DFT results

Cu2HgSiTe2S2 [Fmm2] was studied in r²SCAN, where its energy of mixing ΔE_mix (reference states: Cu2HgSiTe4 and Cu2HgSiS4, both in space group I-42m) equals 46.02 meV per atom.
Cu2HgSiTe3S [No. 8] was studied in vdW-DF2, where its energy of mixing ΔE_mix (reference states: Cu2HgSiTe4 and Cu2HgSiS4, both in space group I-42m) equals 16.65 meV per atom.